First-principles data

Task: estimate the r²SCAN result for MgPtGa$_{4}$ (Cmcm).
Answer: mean net atomic charge of Mg from Bader analysis 1.59 e, mean net atomic charge of Pt from Bader analysis -1.79 e and mean net atomic charge of Ga from Bader analysis 0.05 e

Q: What does r²SCAN+U give for Fe-1212 (Sr$_{2}$YCu$_{2}$FeO$_{7}$) (Ima2)?
A: The mean net atomic charge of Sr from Bader analysis is 1.61 e, the mean net atomic charge of Y from Bader analysis is 2.24 e, the mean net atomic charge of Cu from Bader analysis is 1.10 e, the mean net atomic charge of Fe from Bader analysis is 1.73 e and the mean net atomic charge of O from Bader analysis is -1.34 e.